Simulation summary

TiK₂P₂ (Ibam) was studied in r²SCAN+rVV10, where its elastic tensor component C44 equals 3.9 GPa, its elastic tensor component C55 equals 12.5 GPa and its elastic tensor component C66 equals 8.3 GPa.

VTa₂TiC₄ (P2/m) was studied in r²SCAN, where its elastic tensor component C11 equals 581 GPa, its elastic tensor component C12 equals 132 GPa, its elastic tensor component C13 equals 150 GPa, its elastic tensor component C22 equals 560 GPa, its elastic tensor component C23 equals 145 GPa and its elastic tensor component C33 equals 573 GPa.

RuV₅Si₂ (P4̄m2) was studied in r²SCAN, where its elastic tensor component C11 equals 419 GPa, its elastic tensor component C12 equals 137 GPa, its elastic tensor component C13 equals 121 GPa, its elastic tensor component C33 equals 474 GPa, its elastic tensor component C44 equals 128 GPa and its elastic tensor component C66 equals 134 GPa.

TaW2MnB4 (Pmm2) was studied in r²SCAN, where its elastic tensor component C44 equals 219 GPa, its elastic tensor component C55 equals 203 GPa and its elastic tensor component C66 equals 257 GPa.

KAuCl4 (P21/c) was studied in r²SCAN+rVV10, where its elastic tensor component C11 equals 21.4 GPa, its elastic tensor component C12 equals 13.6 GPa, its elastic tensor component C13 equals 9.4 GPa, its elastic tensor component C22 equals 26.1 GPa, its elastic tensor component C23 equals 9.1 GPa and its elastic tensor component C33 equals 34.2 GPa.

Within r²SCAN+rVV10, InMnBa₂S₅ (Cmc2₁) is found to have an elastic tensor component C11 of 88.4 GPa, an elastic tensor component C12 of 44.4 GPa, an elastic tensor component C13 of 36.5 GPa, an elastic tensor component C22 of 54.5 GPa, an elastic tensor component C23 of 37.7 GPa and an elastic tensor component C33 of 50.0 GPa.

PdBe5 (F-43m) was studied in r²SCAN, where its elastic tensor component C11 equals 355 GPa, its elastic tensor component C12 equals 50.7 GPa and its elastic tensor component C44 equals 136 GPa.

IrRh₄Mo (Cmmm) was studied in r²SCAN, where its elastic tensor component C11 equals 459 GPa, its elastic tensor component C12 equals 211 GPa, its elastic tensor component C13 equals 214 GPa, its elastic tensor component C22 equals 465 GPa, its elastic tensor component C23 equals 200 GPa and its elastic tensor component C33 equals 465 GPa.